Simulation summary

CoAg3Cu2 [C2/m], (100) face, 16.4 Å film by HSE12 (remark: doubtful: it includes the strain energy of another functional's geometry) -> surface energy σ 1.07 J m⁻²
Au4In3SnSb4 [Cm], neutral Sn-on-Sb antisite (site 2 of 4), 36-atom cell, from the pure elements by r2SCAN -> formation energy -0.29 eV
SrH2S2 [P-3m1], freestanding sheet, 1 layer by BEEF-vdW -> cleavage energy Ecl 0.16 J m⁻²
Hf4TaN4 [I4/m] by N12 (remark: doubtful: it includes the strain energy of another functional's geometry) -> formation enthalpy -1.46 eV atom⁻¹